Simulation summary

At the HSE level, trigonal BeB38As38Te (space group P3) shows a magnetization M of 0.00 μB per atom.

According to HSE, HgCd(CO3)2 (space group R-3) has a ΔEf of -1.20 eV/atom.

According to r²SCAN+rVV10, rhombohedral Cs8AuTl6In5 (space group R-3c) (temperature: 300) has a κL along c at 300 K (r2SCAN-BTE) of 0.21 W m⁻¹ K⁻¹.

At the r²SCAN+D3 level, the (01-11) face of trigonal LiBe2NOF6 (space group P3_121) (remark: may be polar) shows an E_surf of 0.47 J/m^2.

According to strained cells' stresses (r²SCAN+rVV10), Ge4Te3S (space group R-3m) (temperature: 600, bands: hse06, carriers: holes, doping: 19) has a longitudinal modulus CL as entered in AMSET of 53 GPa.

According to the Bethe-Salpeter equation (on r²SCAN's bands), Rb2MgI2Cl2 (space group I4/mmm) has a lowest singlet exciton binding energy from the Bethe–Salpeter equation of 0.634 eV, an E(first bright exciton) − E(S1) of 0.000 meV, an energy spacing from the lowest singlet exciton (S1) to the first nondark one of 0.000 meV and an E(S1) − E(T1) of 100.5 meV.

At the r²SCAN, from the Fermi surface level, hexagonal NaY2S3 (space group P6_3/mmc) shows an average Drude plasma frequency of 3.25 eV.

At the r²SCAN level, the (321) face of cubic Cu3In7 (space group Im-3m) (remark: perhaps lowered by a distortion) shows an E_surf of 0.56 J/m^2.

According to r²SCAN+rVV10, tetragonal CuAu2TaTe4 (space group P-42m) has a magnetization M of 0.00 μB per atom.

At the r²SCAN level, the (10-1) face of monoclinic Sc3SiSe2 (space group C2/c) shows an E_surf of 0.68 J/m^2.

According to r²SCAN, NaCa2C6S2 (space group R3m) has a volumetric mass density of 2.35 g/cm^3, a cohesive energy of the solid of 6.03 eV/atom and a total DOS at the Fermi energy of 0.149 per eV per atom.

According to HSE, hexagonal ZnThN2 (space group P6_3/mmc) has a calculated energy gap of 2.73 eV.

According to r²SCAN, cubic Mg4B6O13 (space group I-43m) has a rigidity modulus of 93 GPa and a Young's modulus of elasticity of 238 GPa.

At the AMSET without the carriers' screening of phonons (r²SCAN's bands fitted to HSE06's, with spin-orbit coupling) level, Th3P4-type Th3As4 (temperature: 600, bands: hse06, carriers: electrons, doping: 19) shows a Seebeck coefficient calculated with AMSET at 600 K and an electron concentration of 10¹⁹ cm⁻³ of -286 μV K⁻¹, an AMSET power factor at 600 K and optimal electron doping of 20.3 μW/(cm K²), an AMSET-calculated best-axis power factor (PF) at 600 K, maximized over electron concentration of 20.3 μW/(cm K²), an n-type power factor anisotropy at 600 K (AMSET, best-axis peak over worst-axis value at the same doping) of 1.0 and a ZT at optimal n-type doping (T = 600 K, assumed κL) of 0.74.

According to r²SCAN+rVV10, hexagonal CsNdS2 (space group P6_3/mmc) has a volume per atom of 30.8 Å³/atom.

At the r²SCAN+rVV10 level, tetragonal In2TeSe2 (space group I4_1md) shows a magnetization M of 0.00 μB per atom.